Simulation summary

1. rhombohedral Li₃Al₂ [R3̄m], crystal structure from r2SCAN: HSE06 + Boltzmann transport with a constant mean free path (remark: the same calculation in r2SCAN missed its lab check) weak-field ordinary Hall coefficient at 295 K with the magnetic field along the a axis 2.42 ×10⁻¹⁰ m³/C, low-field ordinary Hall coeff. (295 K, B ∥ c, n-type negative) 6.88 ×10⁻¹⁰ m³/C, direction-averaged ordinary low-field Hall coefficient R_H at 295 K (negative for electrons) 3.90 ×10⁻¹⁰ m³/C
2. Mo3CoB3 [Cmcm], r2SCAN structure, axes a < b < c: LAK + Boltzmann transport with a constant relaxation time (remark: the same calculation in r2SCAN missed its lab check on Hall coefficients for a constant mean free path; a component's sign depends on the scattering that is assumed) weak-field ordinary Hall coefficient at 295 K with the magnetic field along the a axis 4.41 ×10⁻¹⁰ m³/C, 295 K ordinary Hall coeff. (low field, B along b, − for electrons, + for holes) -0.922 ×10⁻¹⁰ m³/C, low-field ordinary Hall coeff. (295 K, B ∥ c, n-type negative) -3.49 ×10⁻¹⁰ m³/C, direction-averaged ordinary low-field Hall coefficient R_H at 295 K (negative for electrons) 0.001 ×10⁻¹⁰ m³/C